{"formula": "Zr2CuAs4", "sg": "P-4m2", "case": "-0.75% biaxial strain in the (001) plane", "xc": "MACE-MPA-0 (machine-learned potential)", "softest optical mode frequency at q = 0 (negative if unstable) [cm-1]": 82.06}
{"formula": "Al2PAs", "sg": "P3m1", "case": "-1.5% uniaxial strain along [0001]", "xc": "DFT (PBEsol)", "softest optical mode frequency at q = 0 (negative if unstable) [cm-1]": 79.50, "orientationally averaged electronic relative permittivity εr,∞": 8.900, "n_avg (long-wavelength limit, mean over directions)": 2.983}
{"formula": "Sb3AlSe2S2Te2", "sg": "Cm", "xc": "PET-OMat-S+D3(BJ) (machine-learned potential)", "softest optical mode frequency at q = 0 (negative if unstable) [cm-1]": 38.38}
{"formula": "AlZn3GaSe6", "sg": "R3m", "case": "at the lattice parameters of ScZn3GaSe6", "xc": "rVV10", "softest optical mode frequency at q = 0 (negative if unstable) [cm-1]": 23.53}